DFT results

Task: estimate the r2SCAN+rVV10 and r2SCAN result for boron disulfide (BS2) (space group P21/c, #14).
Answer: polaron effective mass mp* (holes) 3.3 m0

Q: What does r2SCAN give for Mn2ScSi2 (space group I4/mmm, #139)?
A: The energy of the lowest plasmon mode is 17.31 eV and the width of the hyperbolic frequency range is 0.00 eV.

Q: What does r2SCAN + SOC give for YNi4 (space group C2/m)?
A: The μ₀H_K is 1.6 T, the hardness parameter κ is 1.99 and the BH_max limit is 8 kJ/m³.

Q: What does r2SCAN give for Sr3FeC3N3 (space group P-3, #147)?
A: The width of the fully spin-polarized energy window below the VBM is 0.19 eV and the opposite-spin CBM relative to the overall CBM is 1.03 eV.